At the r2SCAN level, an additional S atom in a-TiSi (mean value for the set of cells) (remark: not checked against measurements; one hop may have a higher saddle; an unconverged hop may be higher; a learned potential made the glass) shows a zero-point correction to the activation energy of permeation (from triplet S2 gas) of 0.02 eV.